DFT results

According to an estimate of Ce³⁺'s light (r2SCAN+U ΔSCF and a learned potential's force constants, scaled to measurement), Al2Ba4NaB8O18Br3 [P42nm] has an estimated Ce³⁺ 5d→4f emission energy of 3.50 eV.
At the an estimate of Ce³⁺'s light (r2SCAN+U ΔSCF and a learned potential's force constants, scaled to measurement) level, Al2CaSe2S2 [Cccm] shows an estimated Ce³⁺ 5d→4f emission energy of 2.98 eV.